| formula | symmetry | system | theory | remark | result |
|---|---|---|---|---|---|
| InGaZnO4 (IGZO) | #10 | Co substituting for Ga, no cation disorder, lowest-energy defect geometry at each charge | DD-r2SCAN | the supercell may bias an open shell's anisotropy; not checked against measurements | lowest principal value of the elastic dipole (positive if it expands the crystal) (charge 0) -0.3 eV; middle principal value of the elastic dipole (positive if it expands the crystal) (charge 0) 0.4 eV; highest principal value of the elastic dipole (positive if it expands the crystal) (charge 0) 1.2 eV |
| non-crystalline SiO2 with 4.1 surface OH groups per square nanometer | - | reaction O-H* + Ru(EtCp)(dmpd) → O-Ru(EtCp)* + Hdmpd (Ru(EtCp)(dmpd) = (2,4-dimethylpentadienyl)(ethylcyclopentadienyl)ruthenium) at a full inhibitor layer of trimethoxy(propyl)silane (bound by Si(nPr)(OMe)3 + H* → SiC5H13O2* + CH4O; 2.8 per nm²), 1.45 nm² supercell | ωB97M-V//r2SCAN+rVV10 | not checked against measurements; from a constrained structure, not a true saddle; one patch of a glass that a learned potential made; the slab has a lower form | transition-state energy (relative to the separated reactants) 3.13 eV; activation barrier (from the adsorbed state) 3.88 eV; shift of the transition-state energy by the inhibitor (inhibited less uninhibited surface, each at its best site) 3.58 eV |
| β-Si3N4(0001) (6.0 NH2/nm², 6.0 NH/nm²) | - | C atom (in C2H11AlHfN3; bonded to 3 H and Al; C-Al 2.00 Å) of the adsorbed product of the step Hf-N-H* + AlMe3 → Hf-N-AlMe2* + CH4 (earlier: HfCl4 binds at N-H and loses Cl as HCl, then NH3 replaces the grafted group's Cl with NH2, releasing HCl (three times)), surface concentration Γ = 0.67 nm⁻² | PBEsol ΔSCF on r2SCAN+rVV10 geometries | its lab check passed, but had no case like this; the product may have lower forms | core-level C 1s binding energy (from the vacuum level of the adsorbate-free surface, calibrated to one measured line) 287.16 eV |
| AlH(N(CH3)3)* decomposition to AlH* and N(CH3)3* over Ru(0001) | - | - | RPBE//rev-vdW-DF2 | this method puts whole depositions too far uphill | reaction energy (each species adsorbed separately) 1.04 eV |
| reaction Sc(N(CH3)2)2* → Sc(CH3NCH2)(N(CH3)2)* + H* on Al/Sc-terminated Al3Sc(111) | - | - | RPBE//rev-vdW-DF2 | this method puts whole depositions too far uphill | reaction energy (each species adsorbed separately) 0.16 eV |
| amorphous 4:2:3 indium-gallium-zinc oxide | - | O atom (bonded to 2 In and 1 Zn; 2.85 Å from the defect) at an O vacancy holding one H (charge +1; as H on metal; the missing O was bonded to 2 In and 2 Zn; nearest metals In at 2.0 Å, Zn at 2.2 Å, In at 2.3 Å, Zn at 2.6 Å and In at 3.4 Å) | HSE06 on r2SCAN geometries | such values missed their lab check; a learned potential made the glass | quadrupole coupling C_Q of ¹⁷O 6.20 MHz |
| amorphous 3:1:2 indium-gallium-zinc oxide | - | O atom (bonded to 3 In at 2.11 to 2.15 Å), undefected host, quenched structure no. 4 | HSE06 on r2SCAN geometries | such values missed their lab check; a learned potential made the glass | quadrupole coupling C_Q of ¹⁷O 5.55 MHz |
| H-covered AlN(0001)-2×2 with N adatoms | - | neutral Ga atom on Al's site, 1.00 nm² supercell | r2SCAN+rVV10 | - | change in the cell's outward dipole (with Ga in the top atomic layer (a covered site), from the slab with Ga in the fifth atomic layer) 0.04 e Å; change in the cell's outward dipole (with Ga in the top atomic layer (a site that bears an adatom), from the slab with Ga in the fifth atomic layer) -0.01 e Å; change in the cell's outward dipole (with Ga in the third atomic layer, from the slab with Ga in the fifth atomic layer) -0.01 e Å |